Calculations on Ti2ZrSr3O9 (space group P-3m1) (under uniaxial strain of +1.5% in the [0001] direction) with DFT (LDA) yield a calculated Eg of 2.12 eV.
Calculations on Cu2HOI (space group Pnma) with PBE+D4 yield a hole effective mass (harmonic mean over directions) of 1.270 m₀.
Calculations on Au2BeSiC2 (space group P-6m2) with rev-vdW-DF2 yield a density ρ of 9.536 g/cc, an average nearest-neighbor distance of 2.077 Å, a lattice parameter a of 3.059 Å, a c-axis lattice parameter of 9.776 Å and an average distance from the Au site to its 6 nearest neighbors of 2.699 Å.
With DFT-PBEsol, we obtain for Al3NiRu2 (space group Cmmm) a cell volume per atom of 12.7 A^3/atom.